Calculated properties

* Fe3CuPtNi7 [Pmmm]: r2SCAN+rVV10 DOS within ~0.4 eV of EF 0.616 states/eV per atom, spin polarisation in the vicinity of the Fermi level -54.84 %, largest on-site spin moment 3.282 μ_B
* NbMnAl [P63/mmc], spins alternating (0001) planes: DFT-PBEsol DOS within ~0.4 eV of EF 1.411 states/eV per atom, largest on-site spin moment 0.694 μ_B, energy relative to the FM-initialized state 307.9 meV per Mn atom
* C6H12AgN2O8 [P-1, No. 2], at 8 GPa: r2SCAN+D3(BJ) (remark: doubtful: the average over energy may be far from the value at the Fermi level itself, and can even change the other way) DOS within ~0.4 eV of EF 0.096 states/eV per atom
* Al3MnY3SiGe [P-6, No. 174], spins alternating (10-10) planes: DFT-PBEsol DOS within ~0.4 eV of EF 0.526 states/eV per atom, largest on-site spin moment 2.039 μ_B, energy relative to the FM-initialized state 3.34 meV per Mn atom
* Ga6PSb5 [Pmmm, No. 47]: DFT-PBEsol DOS within ~0.4 eV of EF 0.485 states/eV per atom
* germanium diselenide [Pbcn, No. 60]: DFT-r2SCAN DOS within ~0.4 eV of EF 0.132 states/eV per atom
* PtSn2NbTe7Se [Pm, No. 6], -1.5% uniaxial strain along [001]: DFT-HSE06 DOS within ~0.4 eV of EF 0.336 states/eV per atom
* TaZrMg2N4 [Cmmm, No. 65]: r2SCAN+SOC DOS within ~0.4 eV of EF 0.111 states/eV per atom
* Co4FeV3 [I4/mmm, No. 139], at 5 GPa: DFT-PBEsol DOS within ~0.4 eV of EF 1.093 states/eV per atom, largest on-site spin moment 1.094 μ_B
* Ni3CoBaO8 [R-3m, No. 166], on the lattice of CaCoNi3O8: DFT-PBEsol DOS within ~0.4 eV of EF 0.560 states/eV per atom, spin polarisation in the vicinity of the Fermi level 34.59 %, VRH shear modulus G 44.26 GPa, E_Hill 121.9 GPa, elastic stiffness constant C11 297.6 GPa, elastic stiffness constant C12 147.7 GPa
* Hf6Co4Cu5Au [Amm2], -2.4% uniaxial strain along [001], other dimensions held: AM05 DOS within ~0.4 eV of EF 0.720 states/eV per atom
* Mo2WTaSe8 [P-6m2, No. 187], +3% biaxial strain in the (0001) plane: GFN1-xTB (tight binding) (remark: doubtful: it relaxed to a cell whose proportions differ from the given one's by over 8%) DOS within ~0.4 eV of EF 0.350 states/eV per atom, ΔE vs. the undeformed cell 17.71 meV atom⁻¹, half-trace of the in-plane stress tensor (compression negative) 4.623 GPa